DFT results

Crystal; Symmetry; System; measured; Method; Remark; Result
t-elemental selenium; -; point defect Li_i×, periodic cell with 27 atoms; undoped Se (P3121): band gap 1.86 eV; PBEsol; -; "calculated widest gap near the Fermi level 0.220 eV; calculated gap between filled and empty levels 0.000 eV"
ordered Sn0.5Ge0.5Se2; P2/m; -; -; PBE+D3(BJ); -; "lattice constant a 5.921 Å; lattice constant b 3.726 Å; lattice constant c 6.473 Å; density 5.899 g/cm³; mean distance to the nearest neighbour 2.622 Å; β of the conventional cell 90.05 °"
ordered Sn0.5Ge0.5S; P21/m; 2D slab, 1-layer-thick film; -; rev-vdW-DF2; -; mean electron mass 0.25 electron masses
ordered GaSe0.5S0.5; P-3m1; 2D slab, 2-layer; -; HSE06@PBE; -; electron affinity 3.44 eV
L11 PtPd; R-3m; point defect V_Pt×, 32-atom cell, Pd-rich growth conditions; -; LDA; doubtful: it includes the strain energy of another functional's geometry; defect formation energy 1.69 eV
Ag-Cu-Al compound Ag5Cu2Al5; P3m1; point defect Pb_Ag (next to 6 Ag and 6 Al), 20% Pb-doped; -; PBE; -; density of states within about 0.4 eV of the Fermi level 0.370 states/eV per atom
titanium(IV) carbide; R-3m; point defect V_Ti×, (111) biaxial strain ε = +3%, 32-atom cell, C-rich limit; -; vdW-DF; doubtful: it includes the strain energy of another functional's geometry; defect formation energy 6.13 eV
sodium gold cadmium germanide NaAu2CdGe2; Imm2; -; -; PET-OMat-S (machine-learned potential); -; bulk modulus 46 GPa